## Sn5Si3Ge8 in Pm, germanium-site phosphorus (site 2 of 8), x_P = 12.5%
DFT (r2SCAN) results
a-axis length: 7.171 Å
unit-cell parameter b: 4.199 Å
lattice constant c: 13.62 Å
mean distance between the dopant and its 4 nearest neighbours: 2.521 Å
lattice volume change on a per-atom basis: -0.647 %

## WHg2TlF6 in Immm
DFT (r2SCAN) results
a-axis length: 5.993 Å
unit-cell parameter b: 7.552 Å
lattice constant c: 9.608 Å

## Pb2TaRuO6 in R-3, lead-site gallium, site fraction 1/6
DFT (r2SCAN) results
a-axis length: 5.653 Å
lattice constant c: 13.77 Å
mean distance between the dopant and its 12 nearest neighbours: 2.849 Å
lattice volume change on a per-atom basis: -0.776 %

## thortveitite-type In2Si2O7, silicon-site zinc, site fraction 1/8
DFT (r2SCAN) results
a-axis length: 6.627 Å
unit-cell parameter b: 8.730 Å
lattice constant c: 4.756 Å
mean distance between the dopant and its 4 nearest neighbours: 1.862 Å
lattice volume change on a per-atom basis: 1.607 %

## Sc2TeSe in P-6m2
DFT (r2SCAN) results
a-axis length: 3.956 Å
lattice constant c: 6.816 Å

## CuGaSi2O6 in R3
DFT (r2SCAN) results
a-axis length: 4.748 Å
lattice constant c: 13.63 Å

## Ba3GaO5 in I4/mcm
DFT (r2SCAN) results
a-axis length: 7.223 Å
lattice constant c: 11.86 Å

## CuGeO3 in C2/m
HSE06+D3 results
remark: not the ground state
a-axis length: 11.45 Å
unit-cell parameter b: 2.955 Å
lattice constant c: 6.998 Å
mass per unit volume: 5.263 g/cm^3
mean nearest-neighbour (NN) spacing: 1.793 Å
lattice parameter β (conventional cell): 101.0 deg
measured: CuGeO3 (Pmma): density = 5.1 g/cm³ (300 K)

## TiMo3Ga2C2 in P3m1
DFT (PBEsol) results
a-axis length: 3.026 Å
lattice constant c: 13.11 Å

## Ge4Si3 in Cm
DFT (r2SCAN) results
a-axis length: 17.14 Å
unit-cell parameter b: 3.941 Å
lattice constant c: 9.625 Å

## RbCoF3 in P4/mmm, cobalt-site iron, site fraction 1/6
DFT (PBEsol) results
a-axis length: 4.070 Å
lattice constant c: 4.127 Å
mean distance between the dopant and its 6 nearest neighbours: 2.017 Å
lattice volume change on a per-atom basis: 0.716 %

## Zr3TiVGe3 in P-31m, germanium-site antimony, site fraction 1/12
DFT (r2SCAN) results
a-axis length: 7.859 Å
lattice constant c: 5.339 Å
mean distance between the dopant and its 11 nearest neighbours: 2.897 Å
lattice volume change on a per-atom basis: 1.280 %